First-principles data

r2SCAN+rVV10 predicts that magnesium- and germanium-codoped wurtzite AlN, with 12.5% and 12.5% of cation sites occupied, respectively (zero stress, one Al36Mg6Ge6N48 special quasirandom structure (SQS), single-domain) has a frozen-ion piezoelectric stress coefficient e33 of -0.44 C/m2, an ion-relaxation contribution to e33 of 1.85 C/m2 and a clamped-ion elastic stiffness C33 of 455 GPa.

rev-vdW-DF2 predicts that HCOO* on O-precovered Ru(0001), 11.8 O nm⁻² (simulation cell of 1.02 nm² in the surface plane) (remark: this method missed its lab check on clean surfaces) has a formation energy referenced to gas-phase H2O, CH4 and H2 of 1.77 eV and a coverage-induced change in adsorption energy from the clean surface (positive if weaker) of 1.10 eV.